Computed values

Within LDA (VWN), a sheet of Ce2TeI2 (two layers, parallel, I over I) is found to have a density of states N(E) averaged over approximately EF ± 0.2 eV of 3.394 states/eV per atom, a spin polarisation near the Fermi level of 82.98 % and a maximum site-projected spin moment of 1.008 μ_B. Within PBEsol, BAlAs2 (P3m1) is found to have a calculated E_gap of 0.1 eV. Within PBE+D3(BJ), a two-dimensional structure of Cd1 I2 (180°-twisted bilayer with I directly above non-interfacial I) is found to have an a of 4.241 Å, a mean nearest-neighbour distance of 3.003 Å, an out-of-plane distance between the outermost atoms of 10.35 Å and an interlayer separation d (center to center) of 6.865 Å. hexagonal Br3 Ca1 Cs1 (P6₃/mmc) was studied in PET-OMAD-S+D3(BJ) (machine-learned potential), where its cell volume per atom equals 33 Å3/atom. A two-dimensional structure of Pt1 S1 Se1 (parallel bilayer, Se-on-Se stacking) was studied in r2SCAN+rVV10, where its interlayer binding energy of the bilayer equals 0.324 J m-2. Within PBE, calcite-type AlBO₃ is found to have an electron effective mass m* of 0.93 m0. Within r²SCAN, wurtzite CdS (P63mc) is found to have an electron effective mass m* of 0.16 m0. In experiments on it, the electron mass is 0.21 m_e (average weighted mass). trigonal Al1 Ga1 Sb2 (P3m1) (superlattice, 1/1 stacking) was studied in r²SCAN, where its density equals 4.835 g/cm3, its mean nearest-neighbour distance equals 2.664 Å, its a equals 4.341 Å, its cell length c equals 7.161 Å, its average distance between Ga and its 4 nearest neighbours equals 2.664 Å and its average distance between Al and its 4 nearest neighbours equals 2.670 Å.